Simulation summary

Formula  Case  Functional  Remark  Ground-state Bader charge of O [e]  Atoms-in-molecules (AIM) charge on O with the core vacancy present and its charge counted [e]
HfO2(-111) (monoclinic, hydroxylated, 2.3 terminal OH + 2.3 bridging OH + 2.3 H2O per nm²)  surface O atom (bonded to H and Hf, and to Mo of the adsorbate; accepting an H bond from O; 0.3 Å below the adsorbate-free surface's top heavy atom) beside intact adsorbed MoF6, surface coverage 0.76 nm⁻²  r2SCAN on r2SCAN+rVV10 geometries  a bond of the surface opens  -1.21  -0.83